With DFT-PBEsol, we obtain for rock-salt RbBr [Fm-3m] a lattice constant a of 6.848 Å, a density of 3.421 g/cm³ and a mean distance to the nearest neighbour of 3.424 Å. As measured, it has a = 6.889 Å (fcc, 298 K) and a density of 3.35 g/cm³ (face-centred cubic).
With PBEsol+SOC, we obtain for ordered WGe0.5Si1.5 [P2/m] (under +3.38% shear between [001] and [010]) a density of states within about 0.4 eV of the Fermi level of 0.165 states/eV per atom.
Calculations on SnBr4 [P21/c] with GLLB-SC yield a calculated smallest direct gap of 4.502 eV.
With DFT-r2SCAN, we obtain for Si2ZrO6 [Immm] a formation energy of -2.4 eV per atom.
With DFT-r2SCAN, we obtain for NaCuFeF6 [P321] a largest spin moment on one atom of 4.270 μB.
Calculations on TiSi2C3 [P3m1] ((0001)-plane biaxial strain: -3%) with DFT-PBEsol yield a volume of 11 Å³ per atom.
Calculations on CoNiB2 [P21/m] (-2.4% uniaxial strain along [001]) with DFT-PBEsol yield a lattice constant a of 3.898 Å, a lattice constant b of 3.015 Å, a lattice constant c of 5.478 Å, a density of 7.573 g/cm³, a mean distance to the nearest neighbour of 1.938 Å and a shortest distance from Ni to its first shell of neighbours of 2.069 Å.
Calculations on ordered In0.25Sc0.5Al0.25N [P3m1] with PET-OMAD-S (machine-learned potential) yield a shear modulus (Hill average) of 51.68 GPa, a Young's modulus (Hill average) of 138.9 GPa, an elastic constant C11 of 226.6 GPa, an elastic constant C12 of 114.7 GPa, an elastic constant C13 of 117.3 GPa and an elastic constant C33 of 187.2 GPa.
Calculations on α-BiFeO3 ((0001)-plane biaxial strain: -0.75%) with DFT-HSE06 yield a calculated band gap of 3.3 eV.
Calculations on Rb4CuVF8 [P4/mmm] with PBE+U yield a lattice constant a of 4.225 Å and a lattice constant c of 14.00 Å.
Calculations on LaFe2Si2 [I4/mmm] with DFT-PBE yield a resistivity times mean free path, ρλ (along c) of 9.118 10⁻¹⁶ Ω m².
Calculations on ordered Sr0.5Ca0.5ZrO3 [I-42m] with rigid-ion Morse (force field) (remark: without LO-TO splitting) yield a highest zone-center phonon frequency of 950 cm⁻¹.
Calculations on SiGe [Pmma] with HSE06@PBE yield a calculated band gap of 0.9 eV. When Si0.5Ge0.5 (alloy, amorphous) is measured, the optical gap is 1.45 eV (film, hydrogenated a-Si,Ge:H, about 50 at.% Ge, glow discharge, Tauc plot).
With DFT-PBE, we obtain for MnS [P63/mmc] (-3.6% uniaxial strain along [0001]) (remark: doubtful) a density of states within about 0.2 eV of the Fermi level of 0.096 states/eV per atom.
Calculations on TaRu2Ag [Fm-3m] (pressurized to 10 GPa) with DFT-PBEsol yield a density of states within about 0.2 eV of the Fermi level of 1.245 states/eV per atom and a mean Fermi velocity of 3.233 10⁵ m/s.
With DFT-PBE, we obtain for a sheet of Hf2TiS6 (+0.75% biaxial strain in its plane) a calculated band gap of 0.7 eV.